First-principles data

| formula | space group | case | method | remark | result |
|---|---|---|---|---|---|
| non-crystalline Si3N4 with areal densities of 4.3 fluorine atoms/nm² and 4.3 NH groups/nm² | - | etch step (*N)3SiF + H2O(g) → (*N)2SiF(OH) + *NH (H2O breaking the Si-N back bond), Si site, starting coordination 1 F (1.58 Å) + 3 N (1.73, 1.77, 1.80 Å), rupture of the 1.80 Å bond, lateral cell area 1.16 nm² | r2SCAN+rVV10 | one patch of a glass that a learned potential made; one site of one small amorphous model; the surface is metastable, as it has a lower form | TS Hirshfeld charge (reacting Si atom) 0.55 e; TS Hirshfeld charge (reacting O atom) -0.18 e; TS Hirshfeld charge (reacting H atom) 0.11 e |
| reaction Rh(C2H4)2(acac)(g) + 2 (CH3)3CNH2(g) → Rh(s) + 2 CH2CNH(g) + 2 CH2CO(g) + 9/2 C2H6(g) | - | acac: acetylacetonate | rev-vdW-DF2 | this method missed its lab check, putting depositions too far uphill | E_elec(products) − E_elec(reactants) 4.25 eV; reaction free energy ΔG(T = 200 °C, pi = 1 bar for each gas) -0.65 eV; reaction free energy ΔG(T = 300 °C, pi = 1 bar for each gas) -1.55 eV; reaction free energy ΔG(T = 400 °C, pi = 1 bar for each gas) -2.43 eV |
| monoclinic HfO2 | #14 | Li_{Hf}, most stable geometry for each charge state | DD-r2SCAN | not checked against measurements | trace of the relaxation volume tensor for q = -1, EF at the VBM 3.1 Å3; relaxation volume of the defect with charge -1, electron chemical potential at the CBM 1.8 Å3; rate of change of the formation energy with equibiaxial tensile strain in (001), charge -1, Fermi level at the top of the valence band -15 meV/%; first derivative of the defect formation energy with respect to tensile strain, [100] uniaxial stress, q = -1, Fermi level pinned at the top of the valence band -102 meV/% |
| CHCHCHCHCHCH adsorbed on Al-terminated γ-TiAl(110) | - | - | rev-vdW-DF2 | this method missed its lab check | E_form using CH4 gas and H2 gas as references 6.29 eV |
| clean RuAl(110) slab | - | N atom (bonded to 2 C and Ti; N-C 1.43 to 1.44 Å, N-Ti 1.95 Å) of intact adsorbed Ti(NMe2)4, surface concentration Γ = 1.00 nm⁻² | r2SCAN+rVV10 | - | height above the topmost non-hydrogen atom of the adsorbate-free surface 2.7 Å |
| gas-phase ligand exchange TiCpCl3 + Si2H6 → TiHCpCl2 + SiH3SiH2Cl | - | - | PBE0-D3(BJ)//ωB97X-D3(BJ) | not checked against measurements | enthalpy barrier at 298 K with respect to the free reactants on the singlet potential energy surface 93.1 kJ mol⁻¹ |
| interstitial O2 molecule in 1:2:1 amorphous In-Ga-Zn oxide (ratio In:Ga:Zn) | - | cavity-adjacent position occupied in the 0 charge state by spin-triplet O2, both O atoms uncoordinated by metal, εF at the CBM, chemical potential taken from O2 gas | r2SCAN | a learned potential made the glass; not checked against measurements, and a related check on crystals missed; without dispersion; one site in one model | formation energy in charge state 0 0.61 eV; formation energy in charge state -1 0.05 eV; formation energy in charge state -2 -0.22 eV |
| the aqueous conversion of [In(C6H4O2)2(H2O)2]⁻ (octahedral, singlet, ligand bound by 4 phenolic O) to [In(C6H4O2)2(H2O)]⁻ (square pyramidal, singlet, ligand bound by 4 phenolic O) | - | balanced by liquid water; ligand, in any protonation state: catecholate | LC-ωPBE-D3(BJ)/SMD//B3LYP-D4 with no outer waters | not checked against measurements | standard-state Gibbs free energy change (25 °C) 4.6 kJ mol⁻¹ |